1. hexagonal PrNiIn [No. 189]: r²SCAN centroid of the Pr-projected phonon DOS 96 cm^-1, centroid of the Ni-projected phonon DOS 119 cm^-1, centroid of the In-projected phonon DOS 109 cm^-1
2. MgCdSe2 [Cm]: r2SCAN+rVV10 and r2SCAN effective longitudinal optical phonon frequency 31 meV
3. orthorhombic Sr(BH4)2 [No. 60], electron carriers: HSE06+SOC (S²σ/τ)_max at T = 300 K 9.6 ×10¹⁰ W/(m K² s), (S²σ/τ)_max at T = 600 K 24 ×10¹⁰ W/(m K² s), (S²σ/τ)_max at T = 900 K 32 ×10¹⁰ W/(m K² s)
4. triclinic RbVO2(IO3)2 [No. 2], electron carriers: r2SCAN+SOC (remark: The electrons are so heavy that they may hop rather than move in bands, which the calculation assumes) thermoelectric power (TEP) at 600 K with doping of 1e+18 per cubic centimetre -753 μV K⁻¹, thermoelectric power (TEP) at 600 K with doping of 1e+19 per cubic centimetre -554 μV K⁻¹, thermoelectric power (TEP) at 600 K with doping of 1e+20 per cubic centimetre -356 μV K⁻¹, thermoelectric power (TEP) at 600 K with doping of 1e+21 per cubic centimetre -154 μV K⁻¹
5. orthorhombic BaLa2TiN4 [No. 63], p-type carriers: r2SCAN+SOC (remark: The undoped crystal's own electrons and holes change the coefficient by 10 μV/K or more up to 10¹⁸ per cm³ at 900 K, and the second set's often at heavier doping and lower temperature too. Those values hang on the gap, and on giving electrons and holes the same relaxation time. r2SCAN usually makes a gap too narrow. HSE06 gives these bands a gap of 1.95 eV) (S²σ/τ)_max at T = 300 K 11 ×10¹⁰ W/(m K² s), (S²σ/τ)_max at T = 600 K 19 ×10¹⁰ W/(m K² s), (S²σ/τ)_max at T = 900 K 25 ×10¹⁰ W/(m K² s)
6. SrCu2O3 [Cmmm], at 300 K: r²SCAN 50% thermal conductivity accumulation frequency 76 cm^-1, 90% thermal conductivity accumulation frequency 243 cm^-1
7. monoclinic Ba2SnOF6 [No. 9]: HSE high-frequency dielectric constant 2.44, optical index n 1.56, refractive index anisotropy (Δn) 0.043, below-bandgap Fresnel reflectance 0.048, electronic polarizability volume 12.4 Å³ per formula unit
8. tetragonal SrHCl [No. 129], electron carriers: HSE06+SOC thermoelectric power (TEP) at 900 K with doping of 1e+18 per cubic centimetre -560 μV K⁻¹, thermoelectric power (TEP) at 900 K with doping of 1e+19 per cubic centimetre -363 μV K⁻¹, thermoelectric power (TEP) at 900 K with doping of 1e+20 per cubic centimetre -178 μV K⁻¹
9. orthorhombic Rb2PtAs2 [No. 63]: r2SCAN+rVV10 root-mean-square displacement of rubidium atoms along a at 298 K 0.160 Å, √⟨u_b²⟩ of Rb at 298 K 0.160 Å, u_rms of Rb along c at 298 K 0.159 Å, root-mean-square displacement of platinum atoms along a at 298 K 0.185 Å, √⟨u_b²⟩ of Pt at 298 K 0.117 Å, u_rms of Pt along c at 298 K 0.114 Å
10. RuIn3 [P42/mnm], electrons: r2SCAN+SOC (remark: The undoped crystal's own electrons and holes change the coefficient by 10 μV/K or more up to 10¹⁹ per cm³ at 600 K and up to 10²⁰ at 900 K, and the second set's often at heavier doping and lower temperature too. Those values, of which some even have their sign reversed, hang on the gap, and on giving electrons and holes the same relaxation time. HSE06 gives these bands a gap of 0.56 eV) (S²σ/τ)_max at T = 300 K 16 ×10¹⁰ W/(m K² s), (S²σ/τ)_max at T = 600 K 30 ×10¹⁰ W/(m K² s), (S²σ/τ)_max at T = 900 K 38 ×10¹⁰ W/(m K² s)
11. monoclinic TlIrBr6 [No. 12]: r2SCAN+rVV10 highest phonon frequency ω_max 229 cm^-1, maximum longitudinal phonon frequency at the Gamma point 225 cm^-1
12. monoclinic CuAs3O8 [No. 12]: r2SCAN+SOC (remark: The undoped crystal's own electrons and holes change the coefficient by 10 μV/K or more up to 10²⁰ per cm³ at 300 K, up to 10²¹ at 600 K and up to 10²¹ at 900 K, and the second set's often at heavier doping and lower temperature too. Those values, of which some even have their sign reversed, hang on the gap, and on giving electrons and holes the same relaxation time. r2SCAN usually makes a gap too narrow. HSE06 gives these bands a gap of 0.96 eV; The holes are so heavy that they may hop rather than move in bands, which the calculation assumes) undoped electrical conductivity over relaxation time at 300 K 0.75 ×10¹⁸ per Ω m s, undoped electrical conductivity over relaxation time at 600 K 4.8 ×10¹⁸ per Ω m s, undoped electrical conductivity over relaxation time at 900 K 10 ×10¹⁸ per Ω m s